Simulation summary

[RPBE//rev-vdW-DF2] NH₂ on F-precovered Ir(211) (14.6 F/nm²), lateral cell area: 1.09 nm² (remark: the same calculation in rev-vdW-DF2 missed its lab check on clean surfaces; the layer rearranges into a higher form than its reference, and a lower one may exist; the layer has a lower arrangement that the search missed): formation energy (reference species: NH₃(g), H₂(g)) = 0.27 eV, ΔΔE_ads vs. clean surface (positive = weaker binding) = 1.10 eV